Computed values

crystal	system	functional	remark	bond-averaged F-Hf ICOHP for added F atoms with Hf coordination number 1 [eV]	⟨ICOBI⟩(F–Hf), added F, CN_Hf = 1
fluorinated monoclinic HfO2(001) with a bridging F coverage of 7.6 per nm², in which 5.7 O per nm² have been replaced by 2 F each	lateral cell area of 1.05 nm²	r2SCAN+rVV10	from a provisional projection; the starting surface has a lower form	-7.51	0.90